DFT results

Calculations on Pb3SnO4 (space group I4mm) ((001) biaxial strain, ε = +1.2%) with rev-vdW-DF2 yield a lattice constant a of 5.695 Å, a lattice constant c of 9.834 Å, a density of 8.374 g/cm³, a mean distance to the nearest neighbour of 2.276 Å, a shortest distance from O to its first shell of neighbours of 2.225 Å and a longest distance from O to its first shell of neighbours of 2.366 Å.
With DFT (r2SCAN), we obtain for Ru8Nb4TaTi3 (space group P4mm) a lattice constant a of 3.060 Å, a lattice constant c of 26.12 Å, a density of 10.21 g/cm³, a mean distance to the nearest neighbour of 2.672 Å, a shortest distance from Nb to its first shell of neighbours of 2.701 Å and a longest distance from Nb to its first shell of neighbours of 3.402 Å.
Measurements on unstrained BiTe (P-3m1) find a = 6.47 Å (298 K). Measurements on unstrained BiTe (tsumoite, hexagonal, P-3m1) find a density of 8.16 g/cm³. With PBE+D3(BJ), we obtain for BiTe (space group P-3m1) (+0.8% biaxial strain in the (0001) plane) a lattice constant a of 4.462 Å, a lattice constant c of 23.61 Å, a density of 8.237 g/cm³, a mean distance to the nearest neighbour of 3.109 Å, a shortest distance from Te to its first shell of neighbours of 3.081 Å and a longest distance from Te to its first shell of neighbours of 3.258 Å.
With DFT-PBEsol, we obtain for Ni9PtFe2 (space group Cmmm) (under uniaxial strain of -0.8% in the [100] direction) a lattice constant a of 4.964 Å, a lattice constant b of 15.00 Å, a lattice constant c of 3.524 Å, a density of 10.57 g/cm³, a mean distance to the nearest neighbour of 2.440 Å and a shortest distance from Pt to its first shell of neighbours of 2.482 Å.
With DFT-PBEsol, we obtain for AgTlSe2 (space group P3m1) a lattice constant a of 4.342 Å, a lattice constant c of 6.980 Å, a density of 6.850 g/cm³, a mean distance to the nearest neighbour of 2.604 Å and a shortest distance from Ag to another atom of 2.556 Å.
With DFT-PBE, we obtain for NbTaLi2O6 (space group R3) ((0001) biaxial strain, ε = +0.75%) a lattice constant a of 5.228 Å, a lattice constant c of 13.90 Å, a density of 5.810 g/cm³, a mean distance to the nearest neighbour of 1.947 Å, a shortest distance from O to its first shell of neighbours of 1.903 Å and a longest distance from O to its first shell of neighbours of 2.317 Å.
Measurements on unstrained Cu2P2O7 (C2/c) find a density of 4.15 g/cm³. Calculations on β-Cu2P2O7 ((100) biaxial strain, ε = +0.5%) with DFT-PBEsol (remark: not the ground state) yield a lattice constant a of 6.963 Å, a lattice constant b of 8.166 Å, a lattice constant c of 4.610 Å, a density of 4.078 g/cm³, a mean distance to the nearest neighbour of 1.604 Å and a shortest distance from Cu to its first shell of neighbours of 1.913 Å.
Calculations on GaScYN3 (space group Cm) ((001) biaxial strain, ε = -2%) with DFT-PBEsol yield a lattice constant a of 14.04 Å, a lattice constant b of 3.145 Å, a lattice constant c of 6.408 Å, a density of 5.908 g/cm³, a mean distance to the nearest neighbour of 2.139 Å and a shortest distance from Ga to its first shell of neighbours of 2.010 Å.
Calculations on Na3MnIn2 (space group Fd-3m) with DFT-PBE yield a lattice constant a of 13.63 Å.
With DFT-PBEsol, we obtain for NbTaN2 (space group P-6m2) (3 GPa) a lattice constant a of 2.944 Å, a lattice constant c of 5.520 Å, a density of 12.10 g/cm³, a mean distance to the nearest neighbour of 2.188 Å, a shortest distance from N to its first shell of neighbours of 2.186 Å and a longest distance from N to its first shell of neighbours of 2.193 Å.
With DFT (r2SCAN), we obtain for Co3RuSi8 (space group R-3m) a lattice constant a of 3.755 Å, a lattice constant c of 38.53 Å, a density of 5.321 g/cm³, a mean distance to the nearest neighbour of 2.290 Å, a shortest distance from Co to its first shell of neighbours of 2.234 Å and a longest distance from Co to its first shell of neighbours of 2.314 Å.
With DFT-PBE, we obtain for GeSi11 (space group P-4m2) (+3.6% biaxial strain in the (001) plane) a lattice constant a of 4.023 Å, a lattice constant c of 16.00 Å, a density of 2.446 g/cm³, a mean distance to the nearest neighbour of 2.410 Å, a shortest distance from Si to its first shell of neighbours of 2.405 Å and a longest distance from Si to its first shell of neighbours of 2.442 Å.
With DFT-PBEsol, we obtain for Ti3ZrO8 (space group P-4m2) (under uniaxial strain of +0.75% in the [110] direction) a lattice constant a of 3.837 Å, a lattice constant c of 9.835 Å, a density of 4.161 g/cm³, a mean distance to the nearest neighbour of 1.965 Å, a shortest distance from Zr to its first shell of neighbours of 2.012 Å and a longest distance from Zr to its first shell of neighbours of 2.190 Å.
Calculations on HfTi2Si3 (space group Cmmm) (at 8 GPa) with DFT-PBEsol yield a lattice constant a of 3.650 Å, a lattice constant b of 4.180 Å, a lattice constant c of 11.26 Å, a density of 6.930 g/cm³, a mean distance to the nearest neighbour of 2.594 Å and a shortest distance from Ti to its first shell of neighbours of 2.570 Å.
Calculations on In4AsN3 (space group P-43m) with DFT-PBEsol yield a lattice constant a of 5.262 Å, a density of 6.569 g/cm³ and a mean distance to the nearest neighbour of 2.251 Å.
Calculations on PbSi5N8 (space group R-3m) (+0.75% biaxial strain in the (0001) plane) with DFT-PBE yield a lattice constant a of 5.744 Å, a lattice constant c of 14.35 Å, a density of 5.586 g/cm³, a mean distance to the nearest neighbour of 1.880 Å, a shortest distance from N to its first shell of neighbours of 1.802 Å and a longest distance from N to its first shell of neighbours of 2.156 Å.
With DFT-PBE, we obtain for Cu2InGaS4 (space group I-4) a lattice constant a of 5.471 Å, a lattice constant c of 10.95 Å, a density of 4.456 g/cm³, a mean distance to the nearest neighbour of 2.345 Å, a shortest distance from Cu to its first shell of neighbours of 2.318 Å and a longest distance from Cu to its first shell of neighbours of 2.334 Å.
Calculations on YTaAg3Ga3 (space group P-4m2) (+1.5% biaxial strain in the (110) plane) with DFT (r2SCAN) yield a lattice constant a of 4.342 Å, a lattice constant c of 7.938 Å, a density of 8.911 g/cm³, a mean distance to the nearest neighbour of 2.856 Å, a shortest distance from Y to its first shell of neighbours of 3.024 Å and a longest distance from Y to its first shell of neighbours of 3.127 Å.
Calculations on MgCo2Sn2S2 (space group C2/m) with DFT-PBE yield a lattice constant a of 9.417 Å, a lattice constant b of 5.676 Å, a lattice constant c of 5.604 Å, a density of 5.948 g/cm³, a mean distance to the nearest neighbour of 2.410 Å and a β of the conventional cell of 124.2 °.
Calculations on Sn4S5Se3 (space group P3m1) (-1.5% biaxial strain in the (0001) plane) with PBE+D3(BJ) yield a lattice constant a of 3.669 Å, a lattice constant c of 23.88 Å, a density of 5.202 g/cm³, a mean distance to the nearest neighbour of 2.616 Å, a shortest distance from Sn to its first shell of neighbours of 2.580 Å and a longest distance from Sn to its first shell of neighbours of 2.683 Å.
With DFT-PBE, we obtain for MnAl2Te4 (space group I-42m) a lattice constant a of 5.974 Å, a lattice constant c of 12.54 Å, a density of 4.598 g/cm³, a mean distance to the nearest neighbour of 2.672 Å, a shortest distance from Mn to its first shell of neighbours of 2.714 Å and a longest distance from Mn to its first shell of neighbours of 2.714 Å.
Calculations on Co2NiSm4O10 (space group I4/mmm) with PBE+U yield a lattice constant a of 3.784 Å and a lattice constant c of 27.25 Å.
Calculations on Ti2N2ClBr (space group Pmm2) with PBE+D3(BJ) yield a lattice constant a of 3.298 Å, a lattice constant b of 3.929 Å, a lattice constant c of 8.005 Å, a density of 3.828 g/cm³ and a mean distance to the nearest neighbour of 2.174 Å.
With DFT-PBEsol, we obtain for LaMgKN2 (space group P-4m2) (3 GPa) a lattice constant a of 4.260 Å, a lattice constant c of 6.010 Å, a density of 3.508 g/cm³, a mean distance to the nearest neighbour of 2.455 Å and a mean distance from the La site to its 4 nearest neighbours of 2.327 Å.